* Bi2SnTe2 [P-3m1]: r2SCAN+rVV10 localised surface plasmon Q factor (−ε_1/ε_2) for 350 nm light 1.50
* Tl2TeCl6 [R-3, no. 148]: r2SCAN+rVV10 D_calc 4.95 g/cm³, energy relative to the most stable decomposition products -46 meV per atom, cohesive energy E_c 2.71 eV atom⁻¹
* Sr4AlGe3 [Pmm2, no. 25]: r2SCAN E_f -0.6 eV atom⁻¹
* Ge7Sb2Se10 [Cm, no. 8]: rev-vdW-DF2 magnetic moment per atom 0.0 Bohr magnetons per atom